formula	symmetry	theory	result
orthorhombic In1 Rb3 Sb2	Ibam	r²SCAN+rVV10 shifted to the HSE06 gap	refractive index at long wavelengths 2.71; electronic permittivity 7.34; refractive index at 589 nm 3.10; birefringence at long wavelengths 0.158; birefringence at 589 nm 0.450; onset of direct absorption at 1 per μm 1.40 eV
trigonal F6 K1 Tc1 Tl1	P3̄1c	r²SCAN shifted to the HSE06 gap	refractive index at long wavelengths 1.58; electronic permittivity 2.51; refractive index at 589 nm 1.60; birefringence at long wavelengths 0.014; birefringence at 589 nm 0.014; Abbe number 42
triclinic Ga1 S3 Sr1	P1̄	r²SCAN shifted to the HSE06 gap	refractive index at long wavelengths 2.24; electronic permittivity 5.03; refractive index at 589 nm 2.34; birefringence at long wavelengths 0.207; birefringence at 589 nm 0.244; Abbe number 18
monoclinic Cl5 Pa1 Tl1	C2/c	r²SCAN+rVV10 shifted to the HSE06 gap	refractive index at long wavelengths 1.81; electronic permittivity 3.26; refractive index at 589 nm 1.84; birefringence at long wavelengths 0.059; birefringence at 589 nm 0.063; Abbe number 39
triclinic C₁₄H₂₄N₆O₁₂S₂Zn	P1̄	r²SCAN+rVV10 shifted to the HSE06 gap	refractive index at long wavelengths 1.78; electronic permittivity 3.18; refractive index at 589 nm 1.86; birefringence at long wavelengths 0.407; birefringence at 589 nm 0.534; Abbe number 10
orthorhombic Ag2 Ge1 Te4 Tl2	Fmm2	r²SCAN+rVV10 shifted to the HSE06 gap	refractive index at long wavelengths 3.56; electronic permittivity 12.7; refractive index at 589 nm 3.91; birefringence at long wavelengths 0.260; birefringence at 589 nm 0.766; onset of direct absorption at 1 per μm 1.18 eV
rhombohedral Al1 F6 Ga1 K2	R3̄	r²SCAN shifted to the HSE06 gap	refractive index at long wavelengths 1.54; electronic permittivity 2.36; refractive index at 589 nm 1.56; birefringence at long wavelengths 0.006; birefringence at 589 nm 0.010; Abbe number 36
C7H17Br2MnNO4	P21	r²SCAN+rVV10 shifted to the HSE06 gap	refractive index at long wavelengths 1.62; electronic permittivity 2.64; refractive index at 589 nm 1.64; birefringence at long wavelengths 0.027; birefringence at 589 nm 0.029; Abbe number 53